1. a free-standing (111) film of 5 cation layers cut from polar orthorhombic (Pca21) HfO2, polar axis c, with 1 × (O added as a peroxide) on each face per 45 Å² cell: r2SCAN+rVV10 (remark: not checked against measurements) mean d(M–O_2c) at the P⁻ surface 1.98 Å, average Bader charge of 2-fold cation-coordinated oxygen at the negatively polarized surface -1.25 e, mean d(M–O_3c) at the P⁻ surface 2.13 Å, average Bader charge of 3-fold cation-coordinated oxygen at the negatively polarized surface -1.32 e, mean d(M–O_4c) at the P⁻ surface 2.18 Å, average Bader charge of 4-fold cation-coordinated oxygen at the negatively polarized surface -1.33 e
2. freestanding ZrO2 membrane with (001) faces and 2 cation layers, derived from the polar oIII polymorph (Pca2_1), polar axis c, 1×2 cell, with 1 × (O²⁻ added on the positive face and O²⁻ taken off on the negative face) per 53 Å² cell, faces named by its polarization as cut: r2SCAN+rVV10 (remark: not checked against measurements; the film left that phase as it relaxed, and what it became depends on the search) mean bond length of oxygen with 2 cation neighbours on the positively polarised face 1.97 Å, mean Bader charge of 2-coordinate oxygen at the positively polarised face -1.22 e, mean bond length of oxygen with 3 cation neighbours on the positively polarised face 2.15 Å, mean Bader charge of 3-coordinate oxygen at the positively polarised face -1.35 e
3. vacuum-separated Hf0.5Zr0.5O2 (-111) slab containing 5 cation layers and constructed from the monoclinic structure (space group P21/c), Hf and Zr in alternate planes, at +1.5% biaxial strain, bare: r2SCAN+rVV10 (remark: not checked against measurements) mean cation–O bond length for 2-coordinate O at the surface 1.98 Å, Bader partial charge averaged over surface oxygen atoms bridging 2 cations -1.21 e, mean cation–O bond length for 3-coordinate O at the surface 2.17 Å, Bader partial charge averaged over surface oxygen atoms bridging 3 cations -1.34 e, mean cation–O bond length for 4-coordinate O at the surface 2.21 Å, Bader partial charge averaged over surface oxygen atoms bridging 4 cations -1.36 e
4. unsupported (112) thin film of I41/amd anatase TiO2 with a thickness of 6 metal-atom layers, with 3 H2O taken up on each face per 29 Å² cell: r2SCAN+rVV10 (remark: not checked against measurements) mean cation–O bond length for 2-coordinate O at the surface 1.89 Å, Bader partial charge averaged over surface oxygen atoms bridging 2 cations -1.16 e, mean cation–O bond length for 3-coordinate O at the surface 1.95 Å, Bader partial charge averaged over surface oxygen atoms bridging 3 cations -1.16 e, mean net charge (Bader) on surface H2O with no bonded cation neighbours 0.02 e, average M–H2O bond length for surface H2O coordinated to 1 cation 2.17 Å